Calculated properties

crystal  symmetry  system  functional  E_surf [J/m2]
Co2SrSb2  I4/mmm  (101) slab, thickness t = 8.0 Å  PBEsol  0.98
lanthanum(III) selenide  P21/m  (100) slab, thickness t = 8.2 Å  PBEsol  0.47